PBEsol predicts that Mg4PtPdGe2 in No. 187 has an elastic constant C33 of 146.6 GPa, an elastic constant C44 of 42.26 GPa, a Poisson's ratio (Hill average) of 0.277, a longitudinal speed of sound in a polycrystal of 4.883 km/s, a transverse speed of sound in a polycrystal of 2.713 km/s and an elastic Debye temperature of 346.0 K.

HSE06 predicts that HfSb2 in No. 140 has an elastic constant C33 of 140.7 GPa, an elastic constant C44 of 46.33 GPa, a Poisson's ratio (Hill average) of 0.274, a longitudinal speed of sound in a polycrystal of 4.137 km/s, a transverse speed of sound in a polycrystal of 2.307 km/s and an elastic Debye temperature of 266.6 K.

PBEsol gives LaAg2Al2 in No. 139 an elastic constant C33 of 113.8 GPa, an elastic constant C44 of 36.57 GPa, a Poisson's ratio (Hill average) of 0.337, a longitudinal speed of sound in a polycrystal of 4.399 km/s, a transverse speed of sound in a polycrystal of 2.182 km/s and an elastic Debye temperature of 264.7 K.

PBEsol predicts that ZrPdIn5 in P4/mmm has an elastic constant C33 of 122.3 GPa, an elastic constant C44 of 26.54 GPa, a Poisson's ratio (Hill average) of 0.367, a longitudinal speed of sound in a polycrystal of 3.761 km/s, a transverse speed of sound in a polycrystal of 1.724 km/s and an elastic Debye temperature of 207.6 K.